Ru(OAc)⁺ + OAc + 2e⁻ channel in electron ionization of gas-phase Ru(OAc)2
functional: r²SCAN-D4//ωB97X-D3(BJ)
remark: not checked against measurements
thermodynamic threshold energy at 0 K: 11.70 eV

the gas-phase ion-pair formation e⁻ + GeH3Et → GeH3⁻ + C2H5⁺ + e⁻
functional: B2GP-PLYP-D3(BJ)//ωB97X-D3(BJ)
remark: not checked against measurements
thermodynamic threshold energy at 0 K: 9.71 eV